Computed values

GGA-PBEsol predicts that HfNbPtS6 (P3m1, trigonal) has an electronic density of states near the Fermi level (within about 0.2 eV) of 0.275 states/eV per atom.